Calculated properties

PBEsol (partly with r²SCAN force constants) + T-matrix and Boltzmann transport predicts that a Br_C center in 4H-SiC (space group P63mc, #186) (4H polytype, C(h) site, q = +3, no phonon-carrier scattering, directionally averaged) (remark: the same calculation in r2SCAN missed its lab check on dopants that give free carriers; the defect's scattering is probably a little low; rough, as it's largely extrapolated to long waves; from a small supercell, whose images affect the defect strongly) has a k_L (300 K, defect conc. 1e21 cm⁻³) of 59.1 W m-1 K-1.